DFT results

TASK run on an O vacancy with added H near the interface of amorphous SiO2 on amorphous InGaZnO4, 3.1 Å into the amorphous InGaZnO4 from interface 2 (remark: one site in one model; shallow levels aren't counted; the passivant doesn't stay bonded at the defect; its depth differs with its charge) finished: energetically favored charge state with the Fermi level at the top of the valence band of amorphous InGaZnO4 = 3 e, stable charge q with the Fermi energy at the amorphous InGaZnO4 conduction-band edge = 1 e